{"formula": "W3P", "sg": "I-42m", "xc": "DFT (r2SCAN)", "area fraction of {001} facets in the Wulff shape [%]": 0.4}